DFT results

The (10-11) face of BaCa2Mg2Sn2 intermetallic (R-3m) (film thickness 4.3 Å) was studied in PBEsol, where its average DOS within approximately ±0.2 eV of the Fermi level equals 0.619 states/eV per atom. The (110) face of Ni3Ga2Al intermetallic (P4/mmm) (film thickness 4.0 Å) was studied in HSE06 (remark: doubtful), where its average DOS within approximately ±0.2 eV of the Fermi level equals 0.408 states/eV per atom. Within r²SCAN, Y2IrNiAl (Imm2) is found to have an average DOS within approximately ±0.2 eV of the Fermi level of 0.711 states/eV per atom. The (001) face of Zr8Au intermetallic (I4/mmm) (film thickness 8.4 Å) was studied in r²SCAN, where its average DOS within approximately ±0.2 eV of the Fermi level equals 0.918 states/eV per atom. Within HSEsol, the (0001) surface of D024 TiPt3 (P63/mmc) (4.5 Å film) is found to have an average DOS within approximately ±0.2 eV of the Fermi level of 0.773 states/eV per atom. NiSiP2 (P3m1) was studied in TASK, where its average DOS within approximately ±0.2 eV of the Fermi level equals 0.345 states/eV per atom and its average vF equals 5.897 10⁵ m/s. The (10-10) face of SrPd2Ga intermetallic (P63/mmc) (film thickness 11.3 Å) was studied in PBEsol, where its average DOS within approximately ±0.2 eV of the Fermi level equals 0.527 states/eV per atom. Within PBEsol, the (10-10) face of La3SSb2 (P-3m1) (film thickness 11.5 Å) is found to have an average DOS within approximately ±0.2 eV of the Fermi level of 0.566 states/eV per atom. Within PBEsol+SOC, the (100) face of BCU (Cmcm) (film thickness 5.4 Å) is found to have an average DOS within approximately ±0.2 eV of the Fermi level of 1.682 states/eV per atom. Within LDA, manganese zinc carbide (Mn2ZnC) (R3m) is found to have an average DOS within approximately ±0.2 eV of the Fermi level of 0.798 states/eV per atom, an average vF of 2.217 10⁵ m/s, a spin polarization P close to the Fermi level of 13.65 % and a maximum local spin moment of 1.697 μB. Within HSE06, the (0001) surface of PdAg3 (P63/mmc) (11.6 Å film) (remark: doubtful) is found to have an average DOS within approximately ±0.2 eV of the Fermi level of 0.233 states/eV per atom. Ta2CN (Cmc21) was studied in r2SCAN+rVV10, where its average DOS within approximately ±0.2 eV of the Fermi level equals 0.504 states/eV per atom. The (10-10) surface of PdNiIn3 (P-3m1) (11.5 Å film) was studied in PBEsol, where its average DOS within approximately ±0.2 eV of the Fermi level equals 0.466 states/eV per atom. Within r2SCAN+rVV10, the (110) surface of YTi2Co3 (P4/mmm) (6.3 Å film) (remark: doubtful) is found to have an average DOS within approximately ±0.2 eV of the Fermi level of 0.979 states/eV per atom. Within r²SCAN, Ir5Pt intermetallic (Cmmm) is found to have an average DOS within approximately ±0.2 eV of the Fermi level of 0.965 states/eV per atom. The (100) face of scandium iron phosphide (ScFe4P2) (P42/mnm) (film thickness 10.2 Å) was studied in r²SCAN, where its average DOS within approximately ±0.2 eV of the Fermi level equals 0.731 states/eV per atom, its spin polarization P close to the Fermi level equals -19.54 % and its maximum local spin moment equals 2.813 μB. The (11-20) face of C2MgSSc4 (P-6m2) (film thickness 8.4 Å) was studied in PBEsol, where its average DOS within approximately ±0.2 eV of the Fermi level equals 0.532 states/eV per atom. Mg4Pt5Al (P4/mmm) was studied in PBEsol, where its average DOS within approximately ±0.2 eV of the Fermi level equals 0.268 states/eV per atom, its GH equals 64.68 GPa, its VRH Young's modulus equals 168.9 GPa, its C11 equals 241.0 GPa, its C12 equals 78.48 GPa and its C13 equals 122.1 GPa. The (10-10) surface of RuIr2Co2 (P-3m1) (9.2 Å film) was studied in PBEsol, where its average DOS within approximately ±0.2 eV of the Fermi level equals 1.228 states/eV per atom, its spin polarization P close to the Fermi level equals -19.06 % and its maximum local spin moment equals 1.871 μB. CCrN2Ti2 (Immm) was studied in HISS, where its average DOS within approximately ±0.2 eV of the Fermi level equals 0.138 states/eV per atom, its spin polarization P close to the Fermi level equals -45.03 % and its maximum local spin moment equals 2.524 μB. The (100) surface of ScZrTi2P2 (I4mm) (3.7 Å film) was studied in PBEsol, where its average DOS within approximately ±0.2 eV of the Fermi level equals 1.627 states/eV per atom. A (11-20) film of Ag5Al (about 9 Å thick ({110} on the underlying cubic axes), with Cd for the outermost Ag) was studied in PBEsol, where its average DOS within approximately ±0.2 eV of the Fermi level equals 0.327 states/eV per atom. A (10-10) thin film of Mg3La3PdIn2 intermetallic (~13 Å thick, indexed on the ordered crystal's axes, outermost In replaced by Al) was studied in r²SCAN, where its average DOS within approximately ±0.2 eV of the Fermi level equals 0.989 states/eV per atom. Within HSE06, the (100) face of Pd2CuIn intermetallic (I4/mmm) (film thickness 4.1 Å) (remark: doubtful) is found to have an average DOS within approximately ±0.2 eV of the Fermi level of 0.231 states/eV per atom. The (001) face of tantalum molybdenum silicide (TaMo2Si6) (C2/m) (film thickness 9.0 Å) was studied in PBEsol, where its average DOS within approximately ±0.2 eV of the Fermi level equals 0.542 states/eV per atom. An isolated sheet of zirconium telluride (ZrTe2) (P63mc) (3L) was studied in rev-vdW-DF2, where its average DOS within approximately ±0.2 eV of the Fermi level equals 0.343 states/eV per atom. Within rMGGAC, the (110) surface of PdAl2 (Fm-3m) (10.4 Å film) is found to have an average DOS within approximately ±0.2 eV of the Fermi level of 0.436 states/eV per atom. The (010) face of Sc6SeTe2 (C2/m) (film thickness 7.6 Å) was studied in PBEsol, where its average DOS within approximately ±0.2 eV of the Fermi level equals 1.202 states/eV per atom. The (100) face of Hf2Rh2Au intermetallic (P4/mbm) (film thickness 3.7 Å) was studied in HSE06, where its average DOS within approximately ±0.2 eV of the Fermi level equals 1.018 states/eV per atom. The (101) face of niobium nickel phosphide (Nb4NiP) (P4/mcc) (film thickness 5.8 Å) was studied in r²SCAN, where its average DOS within approximately ±0.2 eV of the Fermi level equals 1.089 states/eV per atom. CoCrP2 (Pmc21) was studied in r²SCAN, where its average DOS within approximately ±0.2 eV of the Fermi level equals 0.323 states/eV per atom, its spin polarization P close to the Fermi level equals -24.01 % and its maximum local spin moment equals 1.488 μB. The (110) face of Ta3Ni2 intermetallic (I4/mmm) (film thickness 6.7 Å) was studied in HSE06, where its average DOS within approximately ±0.2 eV of the Fermi level equals 0.944 states/eV per atom.